Ti-Mo-Pt-Al compound TiMoPtAl5 (space group Pmm2) | mBEEF (remark: doubtful: it includes the strain energy of another functional's geometry) | formation energy from the elements -0.56 eV per atom